Calculated properties

r2SCAN predicts that an O atom (bonded to 1 In and 3 Zn; 3.64 Å from the defect) at an O vacancy (charge +2; the missing O was bonded to 1 Ga and 3 Zn; nearest metals Zn at 2.1 Å, Ga at 2.3 Å, Zn at 2.5 Å, Zn at 2.6 Å and Zn at 3.1 Å) in amorphous In-Ga-Zn-O (In:Ga:Zn = 1:3:6) (remark: not checked against measurements; a learned potential made the glass; includes a lasting rearrangement of the glass; without the cell's charged background, about 0.2 eV higher per unit of positive charge; with the core hole its sign may differ) has an initial-state O 1s binding-energy shift (relative to its element's mean in the defect-free film) of -0.22 eV and an initial-state O 1s binding-energy shift (relative to the same atom without the defect) of 0.29 eV.
ωB97M-V/SMD//B3LYP-D4 gives the aqueous cleavage of the Si-O bond of SiH(OSiH3)2-OSiH3 (a cluster model of hydrogen silsesquioxane) by OH⁻ (3 further explicit waters, etchant at 1 mol/L, associative path) (remark: this method missed its lab check) a Gibbs energy barrier at 25 °C (largest rise from the reactants or any minimum reached first) of 38.7 kJ/mol, a log10 of the Eyring rate per bond in s⁻¹ (25 °C, 1 mol/L of etchant) of 6.0 and a log10 of the second-order Eyring rate constant per bond in L mol⁻¹ s⁻¹ (25 °C, dilute limit) of 6.0.
rev-vdW-DF2 predicts that the reaction Ti(CH3C(CH3)O)* → Ti* + CH3C(CH3)O* on Si-terminated C49-TiSi2(021) (axes a < c < b) (remark: this method puts whole depositions too far uphill; the surface itself rearranges) has a reaction energy (each species adsorbed separately) of 0.70 eV.
rev-vdW-DF2 gives SiBrCl* → SiCl* + Br* on the Si-terminated Mo3Si(110) surface (remark: this method missed its lab check) an activation barrier from the adsorbed reactant of 0.27 eV.
HSE06 gives a Fe_Si center in c-Si (charge +1, spin 3/2, about Cs symmetry, nucleus: Fe with 4 Si at 2.36 to 2.43 Å, part of the defect and with the most spin) (remark: transition-metal guests' couplings missed their lab check; not fully relaxed; may be spin-contaminated; not a gapped ground state in this method; sensitive to the k-mesh; the orbital term is left out, and may be large) a principal ⁵⁷Fe hyperfine value (smallest in size) of 10.3 MHz, a principal ⁵⁷Fe hyperfine value (middle in size) of -10.6 MHz, a principal ⁵⁷Fe hyperfine value (largest in size) of -11.6 MHz and a core-polarization part of the isotropic ⁵⁷Fe hyperfine coupling of -33.2 MHz.
HSE06 (partly with r²SCAN force constants) + T-matrix and Boltzmann transport predicts that Ag on Ga's site in zinc-blende GaAs (F-43m) (charge -2, no free-carrier scattering, 1e20 defects/cm³) (remark: the same calculation in r2SCAN missed its lab check on dopants that give free carriers; the defect's scattering is probably a little low) has a lattice thermal conductivity at 200 K of 36.1 W/(m K), a lattice thermal conductivity at 400 K of 20.2 W/(m K) and a lattice thermal conductivity at 600 K of 14.2 W/(m K).
r²SCAN+rVV10 predicts that an N atom (in N2; bonded to N, and to Rh of the surface) of reacted N2O (split into N2 (on Rh) and O (on Rh)) on bare Rh(111) (coverage 1.01 per nm²) (remark: other products may be lower) has a bond length N-N of 1.11 Å, a bond length N-Rh (to the surface) of 1.92 Å and a height above the adsorbate-free surface's top heavy atom of 2.1 Å.
r2SCAN gives an O atom (bonded to 2 Ga; to 2 Ga and 1 Zn without the defect; 2.90 Å from the defect) at interstitial H (charge +1; as a hydroxyl; nearest metals Zn at 2.4 Å, Ga at 2.5 Å, Zn at 2.7 Å, Zn at 3.3 Å and Zn at 3.3 Å) in amorphous InGaZnO4 of low density (4.75 g/cm³) (remark: such values missed their lab check; a learned potential made the glass; includes a lasting rearrangement of the glass; the sign means little, as η is near 1) a quadrupole coupling C_Q of ¹⁷O of 5.63 MHz and a field-gradient asymmetry η of 0.91.
vdW-DF-cx predicts that the bcc Mo(110) / one sheet of graphene / hcp Ru(0001) junction (bottom→top, matched at 17:24:18 surface cells, ≤ 2.6% strain, relative twists 5° then 29° between adjacent close-packed rows, zigzag edge direction of the sheet) (remark: the same calculation in r2SCAN missed its lab check; an idealized interface; a layer is distorted or partly rebuilt) has a work of adhesion (between the lower Mo and the graphene) of 1.60 J/m² and a work of adhesion (between the graphene and the upper Ru) of 1.33 J/m².
ωB97M-V//ωB97X-D3(BJ) predicts that gaseous MnBr(CO)2⁻ (quartet, anion of: bromodicarbonylmanganese) (remark: the doublet is spin-contaminated, so the true gap may differ much; a ground state's spin is unsure; spin-contaminated) has an electronic energy of the doublet relative to the quartet of 0.37 eV.
PBEsol predicts that Al randomly substituted for Ir in cubic IrAl (Pm-3m) (12% of Ir sites, equivalent to 6.1 per 100 total lattice sites) has a density of 12.2 g/cm³ and a volume change from the perfect crystal with as many sites (uncertain by 0.5 points or more) of 1.5 %.
optB88-vdW//rev-vdW-DF2 predicts that the dissociation of adsorbed Al(CH3CH(CH2)CH3)F into Al(CH3CH(CH2)CH3)* and F* on Al-terminated γ-TiAl(110) (remark: the same calculation in rev-vdW-DF2 missed its lab check) has an activation barrier from the adsorbed reactant of 0.39 eV.